Calculated properties

| formula | space group | method | result |
|---|---|---|---|
| TaPt2B | P6_222 | DFT (r2SCAN) | density 16.60 g cm⁻³; energy relative to the most stable decomposition products 440 meV per atom; cohesion energy 6.66 eV atom⁻¹; density of states at the Fermi level 0.58 per eV per atom |
| GdAlO2 | R-3m | DFT (r2SCAN) | density 5.60 g cm⁻³; energy relative to the most stable decomposition products 295 meV per atom; cohesion energy 6.13 eV atom⁻¹; density of states at the Fermi level 0.09 per eV per atom |
| YTaF8 | P21 | r2SCAN+rVV10 | density 4.24 g cm⁻³; energy relative to the most stable decomposition products 39 meV per atom; cohesion energy 5.85 eV atom⁻¹ |
| HgBeSe2 | P4_12_12 | r2SCAN+rVV10 | density 6.65 g cm⁻³; energy relative to the most stable decomposition products 90 meV per atom; cohesion energy 3.02 eV atom⁻¹ |